Calculated properties

Task: estimate the PET-OMAD-S+D3(BJ) (machine-learned potential) result for Zr4IrRh3As4 [P-43m].
Answer: bulk modulus B 190 GPa